Calculated properties

H3PO4-promoted Si–N hydrolysis of the silicon nitride model cluster Si(NHSiH3)2F-NHSiH3 in water, 3 additional explicit water molecules, 1 M etchant, associative mechanism by r²SCAN-D4/SMD//B3LYP-D4 (remark: this method missed its lab check) -> relative Gibbs energy of TS2 (hydrogen transfer, 25 °C, separated reactants as zero) 26.2 kJ/mol, G_rel of intermediate 2 (adduct, 25 °C, reference: reactants at infinite separation) 5.3 kJ/mol
aqueous oxidation of the Si-Si bond of Si(OH)3-SiH2PH2 (a cluster model of phosphorus-doped silicon) by H2O2, with 3 extra water molecules treated explicitly, 1 mol L⁻¹ etchant, oxidation via a multistep mechanism by PBE0-D3(BJ)/SMD//B3LYP-D4 (remark: this method missed its lab check; in ωB97M-V/SMD it lies below a neighboring minimum, so is no barrier from that side) -> relative Gibbs energy of TS2 (hydrogen transfer, 25 °C, separated reactants as zero) 58.9 kJ/mol
the aqueous cleavage of the Si-Ge bond of SiH2-Ge on an edge of a ten-atom cage cut from silicon and capped with H, as on a (100) face, with Si elsewhere (a cluster model of SiGe) by F⁻, 3 further explicit waters, etchant at 1 mol/L, associative path by PBE0-D3(BJ)/SMD//B3LYP-D4 (remark: this method missed its lab check; no saddle was found, so a constrained structure stands in for it) -> Gibbs free energy of TS2 (Si–Ge bond cleavage) relative to the separated reactants at 25 °C 73.1 kJ/mol
aqueous cleavage of the Si-O bond of Si(OH)3-OCH3 (a cluster model of deposited SiO2) by water (helped by H3PO4), 3 additional explicit water molecules, 1 M etchant, associative mechanism by LC-ωPBE-D3(BJ)/SMD//B3LYP-D4 (remark: this method missed its lab check; in ωB97M-V/SMD it lies below a neighboring minimum, so is no barrier from that side) -> free energy of the second transition state (Si–O bond breaking and hydrogen transfer) with respect to the isolated reactants at 25 °C 60.7 kJ/mol
acid-assisted (H3O⁺) Si–N bond breaking by H2O at SiF2-NH in the Si3N4 model ring SiF2NH(SiH2NH)3 in aqueous medium, 3 additional explicit water molecules, 1 M etchant, associative mechanism by PBE0-D3(BJ)/SMD//B3LYP-D4 (remark: this method missed its lab check; in ωB97M-V/SMD it lies below a neighboring minimum, so is no barrier from that side) -> relative Gibbs energy of TS2 (hydrogen transfer, 25 °C, separated reactants as zero) 16.6 kJ/mol
aqueous SiH(GeH3)2-OH + HF + H3O⁺ reaction (Si–O cleavage, SiGe cluster model), associative route in 1 M pre-associated etchant with 3 extra explicit solvent waters by PBE0-D3(BJ)/SMD//B3LYP-D4 (remark: this method missed its lab check; no saddle was found, so a constrained structure stands in for it) -> Gibbs free energy of TS2 (Si–O bond cleavage) relative to the separated reactants at 25 °C 23.3 kJ/mol
aqueous cleavage of the Si-O bond of Si(OH)2-O in the ring Si(OH)2O(SiH2O)2 (a cluster model of strained SiO2) by HF with HCl, associative route in 1 M pre-associated etchant with 3 extra explicit solvent waters by ωB97M-V/SMD//B3LYP-D4 (remark: this method missed its lab check; in ωB97M-V/SMD it lies below a neighboring minimum, so is no barrier from that side; the vibrations don't confirm a saddle) -> relative Gibbs energy of TS2 (hydrogen transfer, 25 °C, separated reactants as zero) 45.6 kJ/mol
aqueous cleavage of the Si-Si bond of SiH(OH)-Si on an edge of a ten-atom cage cut from silicon and capped with H, as on a (100) face (a cluster model of silicon) by acid hydrolysis with H3O⁺, 3 additional explicit water molecules, 1 M etchant, direct pathway without adduct formation by LC-ωPBE-D3(BJ)/SMD//B3LYP-D4 (remark: this method missed its lab check; in ωB97M-V/SMD it lies below a neighboring minimum, so is no barrier from that side; probably too high, as the hydronium must stay beside the bond) -> Gibbs free energy of TS2 (2 H transfers) relative to the separated reactants at 25 °C 137.7 kJ/mol
water-induced Si–O bond rupture in a low-κ organosilicate modeled as a Si(CH3)(OH)2-OSiH3 cluster in aqueous solution, 2 additional explicit water molecules, pure water, associative mechanism by PBE0-D3(BJ)/SMD//B3LYP-D4 (remark: this method missed its lab check; in ωB97M-V/SMD it lies below a neighboring minimum, so is no barrier from that side) -> relative Gibbs energy of TS2 (hydrogen transfer, 25 °C, separated reactants as zero) 102.4 kJ/mol
aqueous-phase Si–Br bond breaking by F⁻ attack on a SiH(SiH3)2–Br cluster representing silicon after halogen etching, 3 additional explicit water molecules, 1 M etchant, associative mechanism by LC-ωPBE-D3(BJ)/SMD//B3LYP-D4 (remark: this method missed its lab check; no saddle was found, so a constrained structure stands in for it) -> Gibbs free energy of TS2 (Si–Br bond cleavage) relative to the separated reactants at 25 °C -30.4 kJ/mol
hydrolytic cleavage of the silicon–carbon bond of the low-k organosilicate model compound Si(OH)3-CH3 by H3O⁺ in aqueous acid, dissociative reaction path, 1 M etchant, 4 added explicit waters by ωB97M-V/SMD//B3LYP-D4 (remark: this method missed its lab check; in ωB97M-V/SMD it lies below a neighboring minimum, so is no barrier from that side; probably too high, as the hydronium must stay beside the bond) -> relative Gibbs energy of TS2 (hydrogen transfer, 25 °C, separated reactants as zero) 124.4 kJ/mol
the aqueous cleavage of the Si-Si bond of SiH3-SiH3 (a cluster model of silicon) by HF2⁻, 4 further explicit waters, etchant at 1 mol/L, associative path by r²SCAN-D4/SMD//B3LYP-D4 (remark: this method missed its lab check; no saddle was found, so a constrained structure stands in for it) -> free energy of the second transition state (Si–Si bond breaking) with respect to the isolated reactants at 25 °C 94.1 kJ/mol
aqueous cleavage of the Si-H bond of SiH3-H by OH⁻ with N(CH3)4⁺, associative route in 1 M pre-associated etchant with 3 extra explicit solvent waters by ωB97M-V/C-PCM//B3LYP-D4 (remark: this method missed its lab check; no saddle was found, so a constrained structure stands in for it) -> Gibbs free energy of TS2 (Si–H bond cleavage) relative to the separated reactants at 25 °C 48.4 kJ/mol
reaction of HF with SiF3–OSiH3 (model compound for SiO2) that cleaves the Si–O linkage in aqueous solution, no further explicit waters, etchant at 1 mol/L, associative path by DLPNO-CCSD(T)/CBS//B3LYP-D4 plus ωB97M-V/SMD solvation (remark: this method missed its lab check; no saddle was found, so a constrained structure stands in for it; in ωB97M-V/SMD it lies below a neighboring minimum, so is no barrier from that side) -> Gibbs free energy of TS2 (Si–O bond cleavage) relative to the separated reactants at 25 °C 19.0 kJ/mol
attack by H2O2, with retention of its O–O bond, that ruptures the Y–O bond of an YF2(H2O)-OY(OH)2(H2O) cluster representing Y2O3 in aqueous medium, 1 M etchant, 3 more waters treated explicitly, bond from the metal to the incoming group forms first by PBE0-D3(BJ)/SMD//B3LYP-D4 (remark: this method missed its lab check; in ωB97M-V/SMD it lies below a neighboring minimum, so is no barrier from that side; includes the metal's uptake of water; the metal may hold too few waters; forms with a further bridge, which can be much lower, were left out) -> relative Gibbs energy of TS2 (hydrogen transfer, 25 °C, separated reactants as zero) -65.8 kJ/mol, free energy of the H-transfer transition state TS3 relative to the isolated reactants at 25 °C -75.0 kJ/mol
the aqueous cleavage of the Zr-N bond of Zr(OH)3-NHZr(OH)3 (a cluster model of the oxidised surface of a nitride of Zr) by HF with H3O⁺, 3 further explicit waters, etchant at 1 mol/L, its parts already together, a path on which the metal first binds the new group by PBE0-D3(BJ)/SMD//B3LYP-D4 (remark: this method missed its lab check; includes the metal's uptake of water; the metal may hold too few waters; forms with a further bridge, which can be much lower, were left out) -> relative Gibbs energy of TS2 at 25 °C (Zr-N cleavage and 2 H transfers, separated reactants set to zero) -151.1 kJ/mol
aqueous Si(OSiH3)F2-OSiH3 + F⁻ reaction (Si–O cleavage, SiO2 cluster model), no further explicit waters, etchant at 1 mol/L, associative path by ωB97M-V/C-PCM//B3LYP-D4 (remark: this method missed its lab check; no saddle was found, so a constrained structure stands in for it; in ωB97M-V/SMD it lies below a neighboring minimum, so is no barrier from that side; with so few waters the separated reactants lie too high, so the etchant seems too reactive) -> Gibbs free energy of TS2 (Si–O bond cleavage) relative to the separated reactants at 25 °C 46.2 kJ/mol
aqueous SiH2(GeH3)-GeH3 + HF + H3O⁺ reaction (Si–Ge cleavage, SiGe cluster model), associative route in 1 M pre-associated etchant with 3 extra explicit solvent waters by r²SCAN-D4/SMD//B3LYP-D4 (remark: this method missed its lab check; no saddle was found, so a constrained structure stands in for it; in ωB97M-V/SMD it lies below a neighboring minimum, so is no barrier from that side) -> Gibbs free energy of TS2 (Si–Ge bond cleavage) relative to the separated reactants at 25 °C 134.5 kJ/mol
Si(SiH3)3-Br + HF2⁻ (Si-Br cleavage in water, cluster model of halogen-etched Si), cluster-continuum, 1 added explicit waters, etchant at 1 M, addition–elimination via an adduct by LC-ωPBE-D3(BJ)/SMD//B3LYP-D4 (remark: this method missed its lab check; no saddle was found, so a constrained structure stands in for it; with so few waters the separated reactants lie too high, so the etchant seems too reactive) -> Gibbs free energy of TS2 (Si–Br bond cleavage) relative to the separated reactants at 25 °C 1.1 kJ/mol
BN cluster model B(NH2)(OH)–NHB(NH2)2 undergoing B–N bond cleavage by HF (aq), 3 additional explicit water molecules, 1 M etchant, associative mechanism by LC-ωPBE-D3(BJ)/SMD//B3LYP-D4 (remark: this method missed its lab check; in ωB97M-V/SMD it lies below a neighboring minimum, so is no barrier from that side) -> relative Gibbs energy of TS2 (hydrogen transfer, 25 °C, separated reactants as zero) 3.5 kJ/mol, free energy of the H-transfer transition state TS3 relative to the isolated reactants at 25 °C 3.1 kJ/mol